DFT results

PBEsol run on Si: the Si(001) surface with 2 F added, structure 988f36 finished: energy change from the start = 1.14 eV
PBEsol run on HfO2: the (−111) surface of monoclinic HfO2 with 2 F, 2 N, 1 O and 1 H added, structure 0f2a58 finished: energy change from the start = -8.37 eV